Simulation summary

crystal; case; functional; remark; zero-point correction to the activation barrier (from the adsorbed state) [eV]; zero-point correction to the co-adsorption energy of both molecules before reaction [eV]
low quartz SiO₂(10-10) with 7.6 vicinal silanols per square nanometre; etch step (*O)3SiF + HF(g) + NH3(g) → (*O)2SiF2 + *OH + NH3(g) (HF breaking the Si-O back bond, with NH3 as the proton's relay), A_cell = 1.31 nm²; r2SCAN+rVV10; "a proton is already shared or passed in the adsorbed state; the reference surface relaxed to a lower form"; -0.06; 0.24